{"formula": "orthorhombic Ca5 O13 Zr4", "sg": "Cmc2_1, orthorhombic", "xc": "LDA", "remark": "not checked against measurements", "static dielectric constant ε0 (at 0 K)": 27}